DFT results

Ru-Cu-Ga compound Ru$_3$CuGa$_4$ (R$\bar{3}$m, rhombohedral), at a pressure of 12 GPa; r²SCAN; electronic DOS in a window of about ±0.2 eV centered on the Fermi energy 0.231 states/eV per atom
NbW2S3Te3 (Cm), +1.2% biaxial strain in the (100) plane; HSE06+D3(BJ); electronic DOS in a window of about ±0.2 eV centered on the Fermi energy 0.267 states/eV per atom
Ti2W3Ni (C2), at 4 GPa; PBEsol; electronic DOS in a window of about ±0.2 eV centered on the Fermi energy 0.960 states/eV per atom
Ca2CoPdZn (Imm2); vdW-DF2; electronic DOS in a window of about ±0.2 eV centered on the Fermi energy 0.611 states/eV per atom; spin polarization near the Fermi level -14.25 %; maximum local spin moment 0.189 μ_B
Pb2RuTaO6 (P4/mmm), at 10 GPa; r²SCAN; electronic DOS in a window of about ±0.2 eV centered on the Fermi energy 0.206 states/eV per atom; spin polarization near the Fermi level -90.93 %; maximum local spin moment 0.774 μ_B
Pt-Mg compound Pt$_3$Mg (I4/mmm, tetragonal); SCAN; electronic DOS in a window of about ±0.2 eV centered on the Fermi energy 1.130 states/eV per atom; average band velocity magnitude at E$_F$ 2.591 10⁵ m/s
W3Mo3Ni2 (P4mm), +4.5% shear strain between [001] and [110]; PBEsol; electronic DOS in a window of about ±0.2 eV centered on the Fermi energy 0.812 states/eV per atom; E(ε) − E(0) 13.97 meV per atom; shearing stress (τ) 6.934 GPa
Ir-Ti compound IrTi$_7$ (Fm$\bar{3}$m, cubic); EV93; electronic DOS in a window of about ±0.2 eV centered on the Fermi energy 1.851 states/eV per atom
AuNiS$_2$ (gold nickel sulfide) (C2/c, monoclinic); vdW-DF2; electronic DOS in a window of about ±0.2 eV centered on the Fermi energy 0.483 states/eV per atom
GaGe (gallium germanide) (F$\bar{4}$3m, cubic); WC; electronic DOS in a window of about ±0.2 eV centered on the Fermi energy 0.579 states/eV per atom; average band velocity magnitude at E$_F$ 7.663 10⁵ m/s
In$_3$AlN$_2$As$_2$ (Pmm2, orthorhombic), constrained to the In$_3$AlN$_2$P$_2$ lattice; r²SCAN; electronic DOS in a window of about ±0.2 eV centered on the Fermi energy 0.111 states/eV per atom
V-W-Mo compound V$_2$W$_2$Mo$_3$ (C2/m, monoclinic), -2.25% equibiaxial strain in (001), other strain components zero; r²SCAN; electronic DOS in a window of about ±0.2 eV centered on the Fermi energy 0.473 states/eV per atom; E(ε) − E(0) 31.55 meV per atom; direction-averaged in-plane stress σ$_{ip}$ (positive for tension) -15.55 GPa
Hf-Nb-Pt compound Hf$_3$Nb$_3$Pt$_2$ (Pmm2, orthorhombic); rev-vdW-DF2; electronic DOS in a window of about ±0.2 eV centered on the Fermi energy 0.663 states/eV per atom
Pt-Au-Bi compound PtAuBi$_2$ (P$\bar{3}$m1, trigonal); HSE06; electronic DOS in a window of about ±0.2 eV centered on the Fermi energy 0.329 states/eV per atom; average band velocity magnitude at E$_F$ 8.315 10⁵ m/s
Pd-Ni-Sn compound Pd$_6$NiSn (P4/mmm, tetragonal), constrained to the Pd$_6$NiGa lattice; optPBE-vdW; electronic DOS in a window of about ±0.2 eV centered on the Fermi energy 1.306 states/eV per atom
D019 Ti$_3$In; LAK; electronic DOS in a window of about ±0.2 eV centered on the Fermi energy 0.842 states/eV per atom
Ta-Rh-Co-Pt compound TaRhCoPt (Pmmm, orthorhombic), -1% strain applied along the [001] axis; r2SCAN-L; electronic DOS in a window of about ±0.2 eV centered on the Fermi energy 0.332 states/eV per atom; average band velocity magnitude at E$_F$ 3.983 10⁵ m/s; spin polarization near the Fermi level -63.41 %; maximum local spin moment 0.894 μ_B
La$_2$Ni$_4$InSi$_3$ (lanthanum nickel indium silicide) (P$\bar{4}$m2, tetragonal), -4.5% strain along the [100] axis, no transverse cell relaxation; r²SCAN; electronic DOS in a window of about ±0.2 eV centered on the Fermi energy 0.646 states/eV per atom; E(ε) − E(0) 22.90 meV per atom; σ (uniaxial, tension positive) -9.770 GPa
Pt-Ni compound Pt$_5$Ni (Cmmm, orthorhombic); BEEF-vdW; electronic DOS in a window of about ±0.2 eV centered on the Fermi energy 1.685 states/eV per atom; spin polarization near the Fermi level -34.53 %; maximum local spin moment 0.834 μ_B
Pt-Ni-Al compound PtNiAl$_2$ (I$\bar{4}$m2, tetragonal); HSE06; electronic DOS in a window of about ±0.2 eV centered on the Fermi energy 0.168 states/eV per atom; average band velocity magnitude at E$_F$ 10.51 10⁵ m/s; energy relative to the Fm$\bar{3}$m phase 57.50 meV per atom
A15 tantalum; rev-vdW-DF2; electronic DOS in a window of about ±0.2 eV centered on the Fermi energy 1.008 states/eV per atom
HgAg4As2 (R-3m); HSE06; electronic DOS in a window of about ±0.2 eV centered on the Fermi energy 0.222 states/eV per atom
In$_2$AlNSb$_2$ (F222, orthorhombic); OFR2; electronic DOS in a window of about ±0.2 eV centered on the Fermi energy 0.449 states/eV per atom
MgZn$_3$Se$_2$Te$_2$ (Cmmm, orthorhombic); LDA; electronic DOS in a window of about ±0.2 eV centered on the Fermi energy 0.344 states/eV per atom
Au-Cu-Sn compound Au$_2$CuSn (Fm$\bar{3}$m, cubic), at a pressure of 4 GPa; LAK; electronic DOS in a window of about ±0.2 eV centered on the Fermi energy 0.266 states/eV per atom; average band velocity magnitude at E$_F$ 9.545 10⁵ m/s
Ti$_6$Y$_2$N (titanium yttrium nitride) (P$\bar{3}$m1, trigonal); r2SCAN+SOC (remark: doubtful: the average over energy may be far from the value at the Fermi level itself, and can even change the other way); electronic DOS in a window of about ±0.2 eV centered on the Fermi energy 1.019 states/eV per atom
VGaSe2 (R-3m); HSE06; electronic DOS in a window of about ±0.2 eV centered on the Fermi energy 0.320 states/eV per atom; average band velocity magnitude at E$_F$ 7.333 10⁵ m/s
silicon carbide (P$\bar{4}$m2, tetragonal); M06-SX; electronic DOS in a window of about ±0.2 eV centered on the Fermi energy 0.150 states/eV per atom
Fe-Co-Pt compound Fe$_3$Co$_4$Pt$_3$ (P3m1, trigonal); HSEsol; electronic DOS in a window of about ±0.2 eV centered on the Fermi energy 0.357 states/eV per atom; spin polarization near the Fermi level -26.99 %; maximum local spin moment 3.212 μ_B
Pt-Li compound PtLi$_7$ (Fm$\bar{3}$m, cubic), +3% equibiaxial strain in (001), other strain components zero; PBEsol (remark: doubtful: the k-mesh, or the interpolation on it, may be too coarse); electronic DOS in a window of about ±0.2 eV centered on the Fermi energy 0.370 states/eV per atom
Au-Ag-Bi compound Au$_5$Ag$_4$Bi (P3m1, trigonal); PBEsol; electronic DOS in a window of about ±0.2 eV centered on the Fermi energy 0.318 states/eV per atom
Pt-Ag compound PtAg$_3$ (Pm$\bar{3}$m, cubic), at a pressure of 12 GPa; WC (remark: doubtful: the k-mesh, or the interpolation on it, may be too coarse); electronic DOS in a window of about ±0.2 eV centered on the Fermi energy 0.302 states/eV per atom; average band velocity magnitude at E$_F$ 8.094 10⁵ m/s